{"formula": "MgMnSiO4 (magnesium manganese orthosilicate)", "sg": "Pnma, #62", "xc": "r2SCAN+U", "compression modulus [GPa]": 129}
{"formula": "MgBeSi2P4", "sg": "I-4, #82", "xc": "TASK", "calculated smallest vertical gap minus fundamental gap at the TASK level [eV]": 0.00}